DFT results

Crystal & Space group & Method & Result & observed \\
\hline
Cr$_2$Bi$_3$ & P2$_1$/c & r2SCAN+rVV10 & largest local moment 3.31 μB; spontaneous magnetization 0.01 T; unsigned degree of spin polarisation at E$_F$ 12 % & - \\
CuHg3AlO5 & P21 & DFT-r2SCAN & largest local moment 0.60 μB; spontaneous magnetization 0.00 T; energy of the lowest non-ferromagnetic order relative to the ferromagnetic state -26 meV per magnetic atom & - \\
CuZnO$_2$ & C2/m & r2SCAN+U & largest local moment 0.65 μB; spontaneous magnetization 0.00 T; energy of the lowest non-ferromagnetic order relative to the ferromagnetic state -9 meV per magnetic atom & - \\
MnCr$_2$O$_4$ (manganese(II) chromite) & Fd$\bar{3}$m & r2SCAN+U & largest local moment 4.02 μB; spontaneous magnetization 0.15 T; energy of the lowest non-ferromagnetic order relative to the ferromagnetic state -25 meV per magnetic atom & saturation moment per atom = 0.171 μB (spinel, 4 K) \\